DFT results

With DFT-r2SCAN, we obtain for an O atom (bonded to 3 In and 1 Zn; 2.94 Å from the defect) at an O vacancy holding one H (charge -1; as H on metal; the missing O was bonded to 2 In and 2 Zn; nearest metals Zn at 1.9 Å, In at 2.0 Å, In at 2.5 Å, Zn at 2.8 Å and In at 3.5 Å) in a-InGaZnO₄ obtained at a quenching rate of 270 K ps⁻¹ (remark: not checked against measurements; a learned potential made the glass; metals trap two of the electrons, and in HSE06 such forms are almost never as stable as charge +1; includes a lasting rearrangement of the glass; without the cell's charged background, about 0.2 eV higher per unit of positive charge; with the core hole its sign may differ) an initial-state ΔBE(O 1s) vs. the O mean in the defect-free film of -0.39 eV and an initial-state O 1s core-level binding energy shift relative to the same atom in the defect-free structure of -0.34 eV.

With DFT-r2SCAN, we obtain for an O atom (bonded to 4 In; 3.23 Å from the defect) at interstitial H (charge -1; as a hydroxyl; nearest metals In at 2.5 Å, Ga at 2.5 Å, In at 2.6 Å, In at 2.6 Å and In at 2.9 Å) in amorphous indium gallium oxide with an atomic In:Ga ratio of 2:1 (remark: not checked against measurements; a learned potential made the glass; it may ionize in a larger cell; metals trap two of the electrons, and in HSE06 such forms are almost never as stable as charge +1; includes a lasting rearrangement of the glass; without the cell's charged background, about 0.2 eV higher per unit of positive charge; with the core hole its sign may differ) an initial-state ΔBE(O 1s) vs. the O mean in the defect-free film of -0.15 eV and an initial-state O 1s core-level binding energy shift relative to the same atom in the defect-free structure of -0.12 eV.

Calculations on an O atom (bonded to 1 In and 3 Zn; 3.33 Å from the defect) at an O vacancy holding one H (charge -1; as H on metal; the missing O was bonded to 1 In and 3 Zn; nearest metals Zn at 1.5 Å, Zn at 2.0 Å, Zn at 2.1 Å, In at 2.1 Å and In at 3.5 Å) in amorphous indium zinc oxide with an atomic In:Zn ratio of 1:3 with DFT-r2SCAN (remark: not checked against measurements; a learned potential made the glass; it may ionize in a larger cell; metals trap two of the electrons, and in HSE06 such forms are almost never as stable as charge +1; without the cell's charged background, about 0.2 eV higher per unit of positive charge; with the core hole its sign may differ) yield an initial-state ΔBE(O 1s) vs. the O mean in the defect-free film of 0.14 eV and an initial-state O 1s core-level binding energy shift relative to the same atom in the defect-free structure of 0.23 eV.

With DFT-r2SCAN, we obtain for an O atom (bonded to 1 In and 2 Ga; 3.62 Å from the defect) at an O vacancy holding two H (charge 0; as two H on metals; the missing O was bonded to 2 In and 1 Zn; nearest metals In at 2.0 Å, Zn at 2.3 Å, In at 2.4 Å, Ga at 2.8 Å and Ga at 3.4 Å) in amorphous In-Ga-Zn oxide (In:Ga:Zn = 3:2:1) (remark: not checked against measurements; a learned potential made the glass; with the core hole its sign may differ) an initial-state ΔBE(O 1s) vs. the O mean in the defect-free film of -0.44 eV and an initial-state O 1s core-level binding energy shift relative to the same atom in the defect-free structure of 0.04 eV.

Calculations on an O atom (bonded to 3 In and 1 Zn; 3.89 Å from the defect) at interstitial H (charge +1; as a hydroxyl; nearest metals Zn at 2.3 Å, Zn at 2.4 Å, In at 2.6 Å, In at 2.6 Å and In at 2.8 Å) in amorphous In-Ga-Zn-O (In:Ga:Zn = 3:1:2) with DFT-r2SCAN (remark: not checked against measurements; a learned potential made the glass; without the cell's charged background, about 0.2 eV higher per unit of positive charge; with the core hole its sign may differ) yield an initial-state ΔBE(O 1s) vs. the O mean in the defect-free film of 0.04 eV and an initial-state O 1s core-level binding energy shift relative to the same atom in the defect-free structure of -0.19 eV.

With DFT-r2SCAN, we obtain for an O atom (bonded to 2 In, 1 Ga and 1 Zn; 3.06 Å from the defect) at an O vacancy holding one H (charge +1; as H on metal; the missing O was bonded to 3 In; nearest metals In at 2.1 Å, In at 2.3 Å, In at 2.6 Å, In at 2.9 Å and In at 3.3 Å) in amorphous In-Ga-Zn-O (In:Ga:Zn = 5:1:6) (remark: not checked against measurements; a learned potential made the glass; without the cell's charged background, about 0.2 eV higher per unit of positive charge; with the core hole its sign may differ) an initial-state ΔBE(O 1s) vs. the O mean in the defect-free film of 0.48 eV and an initial-state O 1s core-level binding energy shift relative to the same atom in the defect-free structure of 0.11 eV.

Calculations on an O atom (neighbours Zn at 1.93 Å (which has 4 O), Zn at 1.93 Å (4 O), In at 2.01 Å (4 O); 2.78 Å from the defect) at an O vacancy holding one H (charge +1; as H on metal; the missing O was bonded to 3 In; nearest metals In at 2.1 Å, In at 2.2 Å, In at 2.9 Å, In at 3.5 Å and Zn at 3.6 Å) in amorphous indium zinc oxide with an atomic In:Zn ratio of 1:5 with DFT-r2SCAN (remark: not checked against measurements; a learned potential made the glass; without the cell's charged background, about 0.2 eV higher per unit of positive charge; with the core hole its sign may differ) yield an initial-state ΔBE(O 1s) vs. the O mean in the defect-free film of -0.03 eV and an initial-state O 1s core-level binding energy shift relative to the same atom in the defect-free structure of 0.47 eV.

Calculations on an O atom (bonded to 2 In and 1 Ga; 2.97 Å from the defect) at an O vacancy holding one H (charge -1; as H on metal; the missing O was bonded to 1 In, 1 Ga and 2 Zn; nearest metals Zn at 1.9 Å, Zn at 1.9 Å, In at 2.5 Å, Ga at 2.9 Å and In at 3.4 Å) in amorphous In-Ga-Zn-O (In:Ga:Zn = 1:1:2) with DFT-r2SCAN (remark: not checked against measurements; a learned potential made the glass; it may ionize in a larger cell; metals trap two of the electrons, and in HSE06 such forms are almost never as stable as charge +1; includes a lasting rearrangement of the glass; without the cell's charged background, about 0.2 eV higher per unit of positive charge; with the core hole its sign may differ) yield an initial-state ΔBE(O 1s) vs. the O mean in the defect-free film of -0.65 eV and an initial-state O 1s core-level binding energy shift relative to the same atom in the defect-free structure of 0.42 eV.

Calculations on an O atom (bonded to 4 In; to 3 In without the defect; 3.45 Å from the defect) at interstitial H (charge -1; as a hydroxyl; nearest metals In at 2.6 Å, In at 2.7 Å, In at 2.7 Å, In at 2.8 Å and In at 2.9 Å) in amorphous In-Ga-Zn-O (In:Ga:Zn = 10:1:1) with DFT-r2SCAN (remark: not checked against measurements; a learned potential made the glass; it may ionize in a larger cell; metals trap two of the electrons, and in HSE06 such forms are almost never as stable as charge +1; without the cell's charged background, about 0.2 eV higher per unit of positive charge; with the core hole its sign may differ) yield an initial-state ΔBE(O 1s) vs. the O mean in the defect-free film of -0.17 eV and an initial-state O 1s core-level binding energy shift relative to the same atom in the defect-free structure of -0.17 eV.

Calculations on an O atom (bonded to 4 In; 2.82 Å from the defect) at an O vacancy holding one H (charge -1; as H on metal; the missing O was bonded to 3 In; nearest metals In at 1.5 Å, In at 2.1 Å, In at 2.4 Å, Zn at 2.4 Å and In at 3.6 Å) in amorphous indium zinc oxide with an atomic In:Zn ratio of 2:1 with DFT-r2SCAN (remark: not checked against measurements; a learned potential made the glass; it may ionize in a larger cell; metals trap two of the electrons, and in HSE06 such forms are almost never as stable as charge +1; includes a lasting rearrangement of the glass; without the cell's charged background, about 0.2 eV higher per unit of positive charge; with the core hole its sign may differ) yield an initial-state ΔBE(O 1s) vs. the O mean in the defect-free film of -0.27 eV and an initial-state O 1s core-level binding energy shift relative to the same atom in the defect-free structure of -0.40 eV.

Calculations on an O atom (bonded to 3 In; to 4 In without the defect; 2.81 Å from the defect) at an O vacancy holding one H (charge -1; as H on metal; the missing O was bonded to 1 In and 2 Ga; nearest metals Ga at 1.8 Å, In at 2.0 Å, Ga at 2.7 Å, Ga at 3.0 Å and Ga at 3.5 Å) in amorphous indium gallium oxide with an atomic In:Ga ratio of 3:1 with DFT-r2SCAN (remark: not checked against measurements; a learned potential made the glass; it may ionize in a larger cell; metals trap two of the electrons, and in HSE06 such forms are almost never as stable as charge +1; without the cell's charged background, about 0.2 eV higher per unit of positive charge; with the core hole its sign may differ) yield an initial-state ΔBE(O 1s) vs. the O mean in the defect-free film of -0.46 eV and an initial-state O 1s core-level binding energy shift relative to the same atom in the defect-free structure of -0.24 eV.

Calculations on an O atom (bonded to 1 In and 2 Ga; 3.71 Å from the defect) at interstitial H (charge -1; as H on metal; nearest metals Zn at 1.6 Å, Ga at 2.2 Å, Zn at 2.7 Å, Ga at 2.9 Å and In at 3.0 Å) in amorphous In-Ga-Zn-O (In:Ga:Zn = 1:3:2) with DFT-r2SCAN (remark: not checked against measurements; a learned potential made the glass; usually not the lowest form at this charge; without the cell's charged background, about 0.2 eV higher per unit of positive charge; with the core hole its sign may differ) yield an initial-state ΔBE(O 1s) vs. the O mean in the defect-free film of 0.22 eV and an initial-state O 1s core-level binding energy shift relative to the same atom in the defect-free structure of 0.10 eV.

With DFT-r2SCAN, we obtain for an O atom (bonded to 3 In; 2.88 Å from the defect) at an O vacancy (charge +2; the missing O was bonded to 3 In and 1 Zn; nearest metals In at 2.4 Å, Zn at 2.5 Å, In at 2.6 Å, In at 2.6 Å and In at 3.4 Å) in amorphous In-Ga-Zn-O (In:Ga:Zn = 2:1:1) (remark: not checked against measurements; a learned potential made the glass; without the cell's charged background, about 0.2 eV higher per unit of positive charge; with the core hole its sign may differ) an initial-state ΔBE(O 1s) vs. the O mean in the defect-free film of -0.38 eV and an initial-state O 1s core-level binding energy shift relative to the same atom in the defect-free structure of 0.20 eV.

Calculations on an O atom (bonded to 1 Ga and 2 Zn; 3.33 Å from the defect) at interstitial H (charge +1; as a hydroxyl; nearest metals Ga at 2.5 Å, Zn at 2.6 Å, Ga at 2.8 Å, Ga at 3.4 Å and Zn at 3.5 Å) in amorphous gallium zinc oxide with an atomic Ga:Zn ratio of 5:1 with DFT-r2SCAN (remark: not checked against measurements; a learned potential made the glass; includes a lasting rearrangement of the glass; without the cell's charged background, about 0.2 eV higher per unit of positive charge; with the core hole its sign may differ) yield an initial-state ΔBE(O 1s) vs. the O mean in the defect-free film of -0.81 eV and an initial-state O 1s core-level binding energy shift relative to the same atom in the defect-free structure of -0.21 eV.

Calculations on an O atom (bonded to 3 Ga; 3.64 Å from the defect) at interstitial H (charge -1; as a hydroxyl; nearest metals Ga at 2.4 Å, Ga at 2.4 Å, Ga at 2.6 Å, In at 2.9 Å and In at 3.1 Å) in amorphous indium gallium oxide with an atomic In:Ga ratio of 1:1 with DFT-r2SCAN (remark: not checked against measurements; a learned potential made the glass; it may ionize in a larger cell; metals trap two of the electrons, and in HSE06 such forms are almost never as stable as charge +1; includes a lasting rearrangement of the glass; without the cell's charged background, about 0.2 eV higher per unit of positive charge; with the core hole its sign may differ) yield an initial-state ΔBE(O 1s) vs. the O mean in the defect-free film of -0.31 eV and an initial-state O 1s core-level binding energy shift relative to the same atom in the defect-free structure of -0.09 eV.

With DFT-r2SCAN, we obtain for an O atom (bonded to 1 In, 1 Ga and 1 Zn; 2.87 Å from the defect) at an O vacancy (charge 0; the missing O was bonded to 3 Ga; nearest metals Ga at 1.6 Å, Ga at 1.6 Å, Ga at 2.4 Å, Ga at 3.2 Å and Zn at 3.4 Å) in amorphous In-Ga-Zn-O (In:Ga:Zn = 1:2:1) (remark: not checked against measurements; a learned potential made the glass; with the core hole its sign may differ) an initial-state ΔBE(O 1s) vs. the O mean in the defect-free film of -0.43 eV and an initial-state O 1s core-level binding energy shift relative to the same atom in the defect-free structure of -0.28 eV.